DFT results

* splitting of CH3C(O)NC* into co-products CH3CO* and CN* on the (0001) face of ruthenium: r2SCAN+rVV10//rev-vdW-DF2 (remark: the same calculation in rev-vdW-DF2 missed its lab check) activation barrier from the adsorbed reactant 0.86 eV
* dissociation of adsorbed MoOBr4 into MoOBr3* and Br* on Si-terminated Mo3Si(110): rev-vdW-DF2 (remark: this method missed its lab check) activation barrier from the adsorbed reactant 0.12 eV, energy of the transition state relative to the gas-phase reactant -3.68 eV
* bond scission of adsorbed PH2 that gives PH* and H* on iridium (111): r2SCAN+rVV10//rev-vdW-DF2 (remark: the same calculation in rev-vdW-DF2 missed its lab check) activation barrier from the adsorbed reactant 0.21 eV
* the reaction Rh(acac)(CO)2* → Rh(CO)2* + acac* on Rh(111) precovered with 10.2 Si per nm², 1.57 nm² cell, acac: acetylacetonate: optB88-vdW//rev-vdW-DF2 (remark: the same calculation in rev-vdW-DF2 missed its lab check on clean surfaces' barriers) activation barrier from the adsorbed reactant 0.24 eV, energy of the transition state relative to the gas-phase reactant -2.79 eV
* the reaction Al(N(CH3)2)(acac)* → Al(N(CH3)2)* + acac* on Al/Sc-terminated Al3Sc(111), acac: acetylacetonate: optB88-vdW//rev-vdW-DF2 (remark: the same calculation in rev-vdW-DF2 missed its lab check; DFT didn't follow the whole path) activation barrier from the adsorbed reactant 0.94 eV
* N loss from adsorbed MoNCl4 to give MoCl4* and N* on β-Mo2N(001) with Mo/N termination: optB88-vdW//rev-vdW-DF2 (remark: the same calculation in rev-vdW-DF2 missed its lab check; the program warned about an electronic state; a much lower path may exist) activation barrier from the adsorbed reactant 1.42 eV
* surface reaction SiBr2I(ads) → SiBr2(ads) + I(ads) on C49-TiSi2(021) with Si termination (lattice parameters a < c < b): RPBE//rev-vdW-DF2 (remark: the surface itself rearranges; a bond is so stretched that an adsorbate may be little more than its pieces; a lower path, on which other bonds change too, may exist; the barrier may be far too high, as the path may not begin at the reactant's lowest pose) activation barrier from the adsorbed reactant 0.11 eV
* the reaction CCCCC* → CCCC* + C* on Si-terminated PtSi(011) (axes b < a < c): RPBE//rev-vdW-DF2 (remark: a much lower path may exist) activation barrier from the adsorbed reactant 2.35 eV
* the reaction Al(C2H5)(EtCp)* → Al(EtCp)* + C2H5* on Al-terminated RuAl(100): r2SCAN+rVV10//rev-vdW-DF2 (remark: the same calculation in rev-vdW-DF2 missed its lab check) activation barrier from the adsorbed reactant 0.78 eV
* the reaction cyclo[C(CC)CCH(O)CHCHCH]* → cyclo[C(CC)CCH(O)CCHCH]* + H* on Mo(111): r2SCAN+rVV10//rev-vdW-DF2 (remark: the same calculation in rev-vdW-DF2 missed its lab check) activation barrier from the adsorbed reactant 1.38 eV
* elementary step Al(CH3)3I* → Al(CH3)2I* + CH3* on θ-CuAl2(001) with Al termination: RPBE//rev-vdW-DF2 activation barrier from the adsorbed reactant 0.39 eV
* splitting of CH3CH(C)NCHCNCCH* into co-products CH3CH(C)NCHCNC* and CH* on the (111) face of nickel: r2SCAN+rVV10//rev-vdW-DF2 (remark: the same calculation in rev-vdW-DF2 missed its lab check; the saddle has no imaginary mode on a rigid slab; the surface itself rearranges) activation barrier from the adsorbed reactant 0.90 eV
* splitting of CH3N(CH2)CH2C(CH3)(O)O* into co-products CH3N(CH2)CH2* and CH3C(O)O* on the (111) face of copper: RPBE//rev-vdW-DF2 activation barrier from the adsorbed reactant 0.33 eV
* dissociation of adsorbed CH3CH2C into CH3CHC* and H* on Al-terminated Al3Ti(110): RPBE//rev-vdW-DF2 activation barrier from the adsorbed reactant 0.81 eV
* PF2(ads) → PF(ads) + F(ads) on Si-terminated RhSi(011) (MnP type, axes b < a < c): r2SCAN+rVV10//rev-vdW-DF2 (remark: the same calculation in rev-vdW-DF2 missed its lab check) activation barrier from the adsorbed reactant 0.39 eV
* CH2NH2* → CHNH2* + H* on Al/Rh-terminated RhAl(110): r2SCAN+rVV10//rev-vdW-DF2 (remark: the same calculation in rev-vdW-DF2 missed its lab check) activation barrier from the adsorbed reactant 0.57 eV
* loss of a C atom from CCN* to the Si-terminated CoSi2(111) surface, leaving CN* + C*: RPBE//rev-vdW-DF2 activation barrier from the adsorbed reactant 1.40 eV
* cleavage of Al(CH3)ClI* into AlClI* and CH3* on γ-TiAl(110) terminated by Al: rev-vdW-DF2 (remark: this method missed its lab check) activation barrier from the adsorbed reactant 0.32 eV, energy of the transition state relative to the gas-phase reactant -1.50 eV
* reaction C2H6* → 2 CH3* on Si-terminated ZrSi2(021) (axes c < a < b): RPBE//rev-vdW-DF2 (remark: the reactant is unbound in this method, so this means little) activation barrier from the adsorbed reactant 2.35 eV
* C2H2* → 2 CH* on Ni/Si-terminated NiSi(111): rev-vdW-DF2 (remark: this method missed its lab check) activation barrier from the adsorbed reactant 1.67 eV, energy of the transition state relative to the gas-phase reactant -1.14 eV
* the reaction Ni(CH3NC(CH3)NCH2)* → Ni* + CH3NC(CH3)NCH2* on Ni-terminated δ-Ni2Si(100) (axes b < a < c): RPBE//rev-vdW-DF2 activation barrier from the adsorbed reactant 0.23 eV
* reaction Ti(NH3)CpCl2* → Ti(HCl)(NH2)CpCl* on N/Ti-terminated TiN(100): r2SCAN+rVV10//rev-vdW-DF2 (remark: the same calculation in rev-vdW-DF2 missed its lab check; only an estimate, as no saddle converged) activation barrier from the adsorbed reactant 2.79 eV
* AlH2F* → AlH2* + F* on Al/Ni-terminated NiAl(110): optB88-vdW//rev-vdW-DF2 (remark: the same calculation in rev-vdW-DF2 missed its lab check) activation barrier from the adsorbed reactant 0.81 eV, energy of the transition state relative to the gas-phase reactant -1.13 eV
* the reaction IrF* → Ir* + F* on Al/Ir-terminated IrAl(110): RPBE//rev-vdW-DF2 activation barrier from the adsorbed reactant 1.16 eV
* the reaction (CH3)2NNH2* → N(CH3)2* + NH2* on W(110): RPBE//rev-vdW-DF2 activation barrier from the adsorbed reactant 0.30 eV, energy of the transition state relative to the gas-phase reactant -0.42 eV
* the reaction PH* → H* + P* on Si-terminated hexagonal MoSi2(10-11): RPBE//rev-vdW-DF2 (remark: the top lies below the separated reactants or products) activation barrier from the adsorbed reactant -0.04 eV
* reaction Ta(NH3)Cp(CO)* → Ta(NH2)Cp(CO)* + H* on N-terminated ε-TaN(10-11): r2SCAN+rVV10//rev-vdW-DF2 (remark: the same calculation in rev-vdW-DF2 missed its lab check; the barrier may be far too high, as the path may not begin at the reactant's lowest pose) activation barrier from the adsorbed reactant 1.13 eV
* the reaction CH3C* → CH3* + C* on Si-terminated TaSi2(10-12): r2SCAN+rVV10//rev-vdW-DF2 (remark: the same calculation in rev-vdW-DF2 missed its lab check; the surface itself rearranges) activation barrier from the adsorbed reactant 2.15 eV
* CH3CH(CH3)CH3* → CH3C(CH3)CH3* + H* step on ruthenium/silicon-terminated CsCl-type RuSi(110): optB88-vdW//rev-vdW-DF2 (remark: the same calculation in rev-vdW-DF2 missed its lab check) activation barrier from the adsorbed reactant 1.39 eV, energy of the transition state relative to the gas-phase reactant 0.82 eV